Computed values

Formula & System & Theory & Remark & Result \\
\hline
H interstitial in amorphous In-Ga-Zn-O (In:Ga:Zn = 2:3:1) & structure 2, 174 atoms per cell, E$_F$ = E$_C$, μ = ½E(H$_2$) & HSE06 (relaxed in HSE06) & a learned potential made the glass; the activation energy is too high, to judge by measurements & E$_f$ + E$_m$ (lowest formation energy, long-range migration barrier), q = +1 0.19 eV \\
oxygen vacancy (V_O) in amorphous indium gallium zinc oxide with In:Ga:Zn = 4:2:3 & sample mean, E$_F$ at the conduction-band edge, referenced to ½O$_2$ & HSE06 & a learned potential made the glass; not checked against measurements & E$_f$ + E$_m$ (lowest formation energy, long-range migration barrier), q = +2 3.30 eV \\
hydrogen interstitial (H_i) in amorphous InGaZnO$_4$ & structure 3, 168 atoms per cell, E$_F$ = E$_C$, μ = ½E(H$_2$) & HSE06 & a learned potential made the glass; the activation energy is too high, to judge by measurements & E$_f$ + E$_m$ (lowest formation energy, long-range migration barrier), q = +1 0.30 eV \\
interstitial H in amorphous In-Ga-Zn oxide (In:Ga:Zn = 4:1:1) & 174-atom sample no. 3, Fermi level at the conduction band minimum, against ½H2 & HISS & a learned potential made the glass; the activation energy is too high, to judge by measurements & E$_f$ + E$_m$ (lowest formation energy, long-range migration barrier), q = +1 0.45 eV \\
H interstitial in amorphous In-Ga-Zn-O (In:Ga:Zn = 1:3:6) & structure 8, 154 atoms per cell, E$_F$ = E$_C$, μ = ½E(H$_2$) & HISS & a learned potential made the glass; the activation energy is too high, to judge by measurements & E$_f$ + E$_m$ (lowest formation energy, long-range migration barrier), q = +1 0.86 eV \\
hydrogen interstitial defect in a-In-Zn-O, In/Zn = 2/1 & structure 6, 168 atoms per cell, E$_F$ = E$_C$, μ = ½E(H$_2$) & HSE06 & a learned potential made the glass; the activation energy is too high, to judge by measurements & E$_f$ + E$_m$ (lowest formation energy, long-range migration barrier), q = +1 -0.19 eV \\
oxygen vacancy in amorphous indium–zinc oxide (In:Zn atomic ratio 1:5) & structure 3, 150 atoms per cell, E$_F$ = E$_C$, μ = ½E(O$_2$) & DD-PBE0 & a learned potential made the glass; not checked against measurements; corrected for the glass's own relaxation; a lower path may be missing & E$_f$ + E$_m$ (lowest formation energy, long-range migration barrier), q = +2 3.84 eV \\
vacant O site in amorphous Ga$_2$O$_3$ & structure 2, 180 atoms per cell, E$_F$ = E$_C$, μ = ½E(O$_2$) & HISS & a learned potential made the glass; not checked against measurements & E$_f$ + E$_m$ (lowest formation energy, long-range migration barrier), q = +2 6.37 eV \\